First-principles data

Calculations on Y2Rh3PtGa4 (P-4m2) with r2SCAN yield an Y-site Vzz of 2.28 ×10²¹ V/m² and a η of the EFG at Y of 0.11.
With r²SCAN+rVV10, we obtain for NiMn2Te6 (P-31m) a Ni-site Vzz of 0.93 ×10²¹ V/m², a η of the EFG at Ni of 0.00, a Ni quadrupolar coupling constant CQ (absolute value) of 3.63 MHz, a highest pure quadrupole resonance frequency of nickel of 1.82 MHz, a Mn-site Vzz of 1.13 ×10²¹ V/m² and a η of the EFG at Mn of 0.00.
Calculations on Al2IrMn2Ni2Pt (P-4m2, #115) with r2SCAN yield a Mn-site Vzz of 0.70 ×10²¹ V/m², a η of the EFG at Mn of 0.99, a Mn quadrupolar coupling constant CQ (absolute value) of 5.59 MHz, a highest pure quadrupole resonance frequency of manganese of 1.48 MHz, an Al-site Vzz of -0.53 ×10²¹ V/m² and a η of the EFG at Al of 0.84.
Calculations on AlRu6Si5 (Immm, #71) with r2SCAN yield an Al-site Vzz of 0.13 ×10²¹ V/m², a η of the EFG at Al of 0.01, an Al quadrupolar coupling constant CQ (absolute value) of 0.478 MHz and a highest pure quadrupole resonance frequency of aluminum of 0.143 MHz.
Calculations on Ag2F4Na (I4_1/amd, #141) with r2SCAN yield a Na-site Vzz of 1.75 ×10²¹ V/m², a η of the EFG at Na of 0.00, a Na quadrupolar coupling constant CQ (absolute value) of 4.40 MHz, a highest pure quadrupole resonance frequency of sodium of 2.20 MHz, an Ag-site Vzz of 7.65 ×10²¹ V/m² and a η of the EFG at Ag of 0.32.
With r2SCAN, we obtain for GeIn7O8Rh (F-43m, #216) a Rh-site Vzz of 0.00 ×10²¹ V/m² and a Ge-site Vzz of 0.00 ×10²¹ V/m².
Calculations on cubic perovskite rubidium magnesium trifluoride with r2SCAN yield a Rb-site Vzz of 0.00 ×10²¹ V/m², a Mg-site Vzz of 0.00 ×10²¹ V/m², a F-site Vzz of 5.51 ×10²¹ V/m² and a η of the EFG at F of 0.00.
Calculations on BaCuSTe2Y (Cmcm, #63) with r²SCAN+rVV10 yield a Ba-site Vzz of 2.32 ×10²¹ V/m², a η of the EFG at Ba of 0.16, a Ba quadrupolar coupling constant CQ (absolute value) of 13.2 MHz, a highest pure quadrupole resonance frequency of barium of 6.64 MHz, an Y-site Vzz of -1.22 ×10²¹ V/m² and a η of the EFG at Y of 0.50.
With r²SCAN+rVV10, we obtain for CsC3N3Se3 (C2/c) a Cs-site Vzz of -7.45 ×10²¹ V/m², a η of the EFG at Cs of 0.62, a Cs quadrupolar coupling constant CQ (absolute value) of 0.618 MHz and a highest pure quadrupole resonance frequency of cesium of 0.127 MHz.
Calculations on PS2Zr2 (R-3m, #166) with r²SCAN+rVV10 yield a Zr-site Vzz of -0.31 ×10²¹ V/m², a η of the EFG at Zr of 0.00, a Zr quadrupolar coupling constant CQ (absolute value) of 1.31 MHz, a highest pure quadrupole resonance frequency of zirconium of 0.394 MHz, a P-site Vzz of -1.36 ×10²¹ V/m² and a η of the EFG at P of 0.00.
With r2SCAN, we obtain for Ag2In2Sr (I4/mmm, #139) a Sr-site Vzz of 2.81 ×10²¹ V/m², a η of the EFG at Sr of 0.00, a Sr quadrupolar coupling constant CQ (absolute value) of 20.7 MHz, a highest pure quadrupole resonance frequency of strontium of 3.46 MHz, an Ag-site Vzz of -2.58 ×10²¹ V/m² and a η of the EFG at Ag of 0.00.
Calculations on ScNiSb (P63/mmc) with r2SCAN yield a Ni-site Vzz of 0.88 ×10²¹ V/m², a η of the EFG at Ni of 0.00, a Ni quadrupolar coupling constant CQ (absolute value) of 3.46 MHz, a highest pure quadrupole resonance frequency of nickel of 1.73 MHz, a Sb-site Vzz of 5.04 ×10²¹ V/m² and a η of the EFG at Sb of 0.00.